When ordered ZrI₁.₅Br₁.₅ (space group Pm) (pressure: 1 GPa) is calculated with PBE+D3(BJ), the volume is 31.7 Å³/atom.
We ran DFT-PBEsol on TiFe₂BaO₆ (space group R3) and found that its volume is 11.6 Å³/atom.